Al2SiO5 in C2/c
functional: HSE06 hybrid DFT
Raman scattering efficiency of the strongest peak above 50 cm⁻¹ (HSE06): 3.3 10⁻⁹ per cm and steradian
total Raman scattering efficiency above 50 cm⁻¹ (HSE06, LO modes excluded): 16.1 10⁻⁹ per cm and steradian
fraction of the total integrated Raman intensity in the strongest peak (HSE06): 21 %
HSE06 maximum zone-center phonon frequency without the non-analytical term correction: 883 cm-1